{"formula": "Pd7Al", "sg": "Fm-3m", "xc": "vdW-DF3-opt1", "formation energy [eV/atom]": -0.32}
{"formula": "Nb2AsP", "sg": "Imm2", "xc": "SevenNet-0 (machine-learned potential)", "formation energy [eV/atom]": -0.78}
{"formula": "CsNa2Sb", "sg": "Fm-3m", "xc": "PET-OMat-S (machine-learned potential)", "formation energy [eV/atom]": -0.36}
{"formula": "ordered CuBr1.5Cl0.5", "sg": "Pm, #6", "xc": "HSE06+D3(BJ)", "remark": "doubtful", "formation energy [eV/atom]": -0.62}
{"formula": "NbPt", "sg": "P4/mmm, #123", "xc": "MS2", "formation energy [eV/atom]": -0.70}
{"formula": "CrZrCN", "sg": "R3m, #160", "xc": "MS1", "remark": "not the ground state", "formation energy [eV/atom]": -0.77}
{"formula": "SrZnSn", "sg": "P63/mmc, #194", "xc": "PBEsol", "formation energy [eV/atom]": -0.54}
{"formula": "CdSiF6", "sg": "R-3, #148", "xc": "HSE06", "remark": "doubtful: it includes the strain energy of another functional's geometry", "formation energy [eV/atom]": -2.96}